DFT results

| Crystal | Symmetry | Method | Remark | Enthalpy of mixing ΔH$_{mix}$ from the P$\bar{6}$m2 end members TiTe and HfTe [meV per atom] |
|---|---|---|---|---|
| HfTiTe$_{2}$ | P$\bar{6}$2m, No. 189 | r²SCAN-L | doubtful: it includes the strain energy of another functional's geometry | 12.41 |